Calculated properties

[r²SCAN+D3(BJ)] RuIrCuAl (P4mm), (110) surface, 6.1 Å film: work function = 4.93 eV
[HSE06 hybrid DFT] KSrBr3 (R-3), neutral Sr vacancy, 30-atom cell: mean outward relaxation of the nearest neighbours around the defect = -0.620 angstrom, largest displacement of a host atom = 4.440 angstrom
[vdW-DF-cx] Na2LiBa3SbBi2 (Amm2): mixing enthalpy with respect to P6̄2m Na₃Ba₃SbBi₂ and P6̄2m Li₃Ba₃SbBi₂ = -1.854 meV/atom
[DFT (PBEsol)] ZrAg₃NaSe₂S₂ (Cmm2, No. 35): compression modulus = 37 GPa